Simulation summary

Task: estimate the RPBE-D3//r2SCAN+rVV10 result for Si(100)-(2×1) with one NH2 and one H on each dimer (NH2 all on the same side of the row) and adsorbed TaCl5 (adsorbed without dissociation, 0.85/nm²) (remark: not checked against measurements).
Answer: adsorbate binding energy E_b (more negative = stronger binding) -1.50 eV

Q: What does RPBE-D3//r2SCAN+rVV10 give for Cl2/α-cristobalite SiO2(101), surface groups: 2.4 OSiMe3 nm⁻² + 2.4 OH nm⁻² (adsorbed without dissociation, 0.61/nm²) (remark: not checked against measurements; distant slab atoms move, so it may depend on the cell's size; one of several forms of this termination; at best metastable, as a reacted form is lower in r2SCAN+rVV10)?
A: The adsorbate binding energy E_b (more negative = stronger binding) is -0.29 eV.

Task: estimate the r2SCAN+rVV10 result for dicobalt hexacarbonyl tert-butylacetylene adsorbed on bare α-Al2O3(0001) (coverage 0.73 per nm², intact) (remark: not checked against measurements; a bond of the surface opens).
Answer: adsorbate binding energy E_b (more negative = stronger binding) -2.20 eV

Q: What does RPA+rSE@PBEsol//r2SCAN+rVV10 give for acetylacetone (enol) adsorbed on bare monoclinic HfO2(001) (adsorbed without dissociation, 0.95/nm²) (remark: not checked against measurements; the surface is metastable, as it has a lower form; at best metastable, as a reacted form is lower in r2SCAN+rVV10; a bond of the surface opens)?
A: The adsorbate binding energy E_b (more negative = stronger binding) is -2.86 eV.